Simulation summary

crystal & symmetry & theory & result & experiment \\
\hline
Be1 La1 & #194 & linear response in PBEsol & electron-phonon coupling λ 0.39 & - \\
pyrargyrite Ag₃SbS₃ & - & r2SCAN+rVV10 & net magnetic moment 0.00 μB/atom & - \\
In1 N1 Sr1 & #129 & PBEsol & spin polarisation of the current, negative for the minority spin 0.0 %; difference between the highest and the lowest plasma frequency 2.56 eV & - \\
CrB-type YSi & - & PBEsol & formation energy -0.93 eV/atom & formation enthalpy -135 kJ/mol (298 K) \\
Bi1 In1 Li2 Te4 & #121 & r2SCAN+rVV10 & lowest optical vibration 39 cm⁻¹; highest vibration at Γ, with the longitudinal shift 278 cm⁻¹ & - \\
Ba1 Se3 Ti1 & #194 & r2SCAN+rVV10 & volume 25.7 Å³/atom & - \\
Na2H2SeS & Pmc21 & r²SCAN & formation energy -0.75 eV/atom & - \\
K2 Mg1 S4 Ti1 & #3 & r²SCAN & volume 21.9 Å³/atom & - \\
Al1 B4 Nb1 Ti2 & #25 & PBE & net magnetic moment 0.00 μB/atom & - \\
Al1 Au1 S2 & #72 & HSE06 & theoretical least direct gap 2.48 eV & - \\
Cu2MoTe4 & I-42m & HSE06 & theoretical band gap 0.80 eV & - \\
Co1 O1 & #194 & r2SCAN+U & net magnetic moment 0.00 μB/atom & - \\